Calculated properties

PBEsol predicts that half-Heusler NbCoSb in F-43m (+2.4% biaxial strain in the (001) plane, other dimensions held) has an average nearest-neighbor distance of 2.595 angstrom, a shortest Co nearest-neighbour distance of 2.595 angstrom and a longest Co bond length in the first coordination shell of 2.595 angstrom.